DFT results

| Compound | Symmetry | Functional | Overall uniaxial spin fraction at the valence band maximum in HSE06 [%] | CBM spin splitting (HSE06) [meV] | HSE06 k-linear spin-splitting coefficient at the CBM [eV Å] | Rashba contribution to the spin texture at the conduction band edge (HSE06) [%] | HSE06 single-axis weight of the spin polarisation at the bottom of the conduction band [%] | HSE06 overall share of conduction-band-edge spins along a single axis [%] |
|---|---|---|---|---|---|---|---|---|
| Cu$_2$ZnSiTe$_4$ | I-4 | HSE06 with spin-orbit coupling | 51 | 0.000 | 0.30 | 44 | 79 | 39 |